First-principles data

Q: What does PBEsol give for a GaInSe4Tl2(110) slab [P2/m] (6.8 Å film)?
A: The electron affinity is 4.25 eV.